crystal; symmetry; case; functional; remark; net spin on the atom (in its Voronoi cell) [electrons]
silicon-I; -; complex of N on a lattice site and Zn on a lattice site, charge 0, spin 1/2, about Cs symmetry, nucleus: Si with 4 Si at 2.35 to 2.36 Å, 3.84 Å from the atom with the most spin, mean of 2 alike; PBEsol on HSE06 geometries; -; 0.014
monoclinic ZrO2; P21/c; interstitial C, charge +1, spin 1/2, about C1 symmetry, nucleus: O with 3 Zr at 2.02 to 2.13 Å, 2.56 Å from the atom with the most spin; r²SCAN on HSE06 geometries; this charge is never the stable one; 0.014
wurtzite aluminum nitride; #186; Cl-for-N substitution, charge -1, spin 1/2, about Cs symmetry, nucleus: Cl with 4 Al at 2.10 to 2.36 Å, part of the defect, 2.31 Å from the atom with the most spin; DD-PBE0 on HSE06 geometries; -; 0.071
zinc-blende Si0.5Ge0.5; -; F in an interstitial position, an ordered alloy, charge 0, spin 1/2, about Cs symmetry, nucleus: Si with 4 Ge at 2.36 to 2.40 Å, 2.36 Å from the atom with the most spin, mean of 3 alike; DD-PBE0 on HSE06 geometries; this charge is never the stable one; 0.046
monoclinic hafnium dioxide; #14; complex of a F-for-O substitution and F in an interstitial position, charge -1, spin 1/2, on the O site with 3 Hf at a mean 2.08 Å, about C1 symmetry, nucleus: Hf with 7 O at 2.05 to 2.26 Å, 3.42 Å from the atom with the most spin; DD-PBE0 on HSE06 geometries; -; 0.016
sinoite (disilicon dinitride oxide); -; complex of a P-for-Si substitution and H in an interstitial position, charge -1, spin 1/2, about C1 symmetry, nucleus: Si with 3 N at 1.64 to 1.75 Å and 1 O at 1.65 Å, 4.1 Å from the atom with the most spin; PBEsol on HSE06 geometries; this charge is never the stable one; 0.010
β-Si3N4; P63/m; C on N's site next to interstitial O, charge 0, spin 1/2, on the N site with 3 Si at a mean 1.74 Å, about Cs symmetry, nucleus: Si with 4 N at 1.73 to 1.74 Å, 4.81 Å from the atom with the most spin, mean of 2 alike; r²SCAN on HSE06 geometries; -; 0.003
4H-SiC; P63mc; Ti on Si's site next to a vacancy of Si, 4H polytype, charge -3, spin 1/2, on the hexagonal site of Si and the quasi-cubic site of Si, about C1 symmetry, nucleus: Ti with 4 C at 1.85 to 2.19 Å, part of the defect, 4.32 Å from the atom with the most spin; DD-PBE0 on HSE06 geometries; -; 0.005